Simulation summary

According to r2SCAN+rVV10, a free-standing (111) film of 10 cation layers cut from polar orthorhombic (Pca21) Hf0.5Zr0.5O2 (polar axis c, Hf and Zr in alternate planes, with 1 × (F⁻ added on the positive face and O replaced by F on the negative face) per 45 Å² cell) (remark: not checked against measurements) has an ECN of cation layer 1 from the P+ surface of 5.8, an ECN of cation layer 2 from the P+ surface of 6.7, an ECN of cation layer 3 from the P+ surface of 6.8, an ECN of cation layer 4 from the P+ surface of 6.8, an ECN of cation layer 5 from the P+ surface of 6.8 and an ECN of cation layer 6 from the P+ surface of 6.8. According to r2SCAN+rVV10, a T-phase (P42/nmc) HfO2 (112) film with 8 layers of metal ions and vacuum on both sides (Miller indices based on a 3.6 × 3.6 × 5.2 Å unit cell, replacement of 3 O with 2 N, 1 such per 36 Å² cell on each surface) (remark: not checked against measurements; it may have no barrier to the lower form; only metastable) has an effective co-ordination number of cation layer 1, counting inwards from each face and averaging the two of 4.8, an effective co-ordination number of cation layer 2, counting inwards from each face and averaging the two of 6.4, an effective co-ordination number of cation layer 3, counting inwards from each face and averaging the two of 6.8 and an effective co-ordination number of cation layer 4, counting inwards from each face and averaging the two of 6.1.